Simulation summary

Crystal; Space group; System; Functional; Calculated largest Eg near the Fermi energy [eV]; Calculated HOMO-LUMO gap [eV]; Total magnetic moment per cell [μ_B]; Largest single-site spin moment (m_max) [μ_B]
Cs2Li3GaO4; Ibam; N atom occupying an O lattice site, substituted fraction x = 1/16; CAM-B3LYP; 5.923; 5.923; 1; 0.569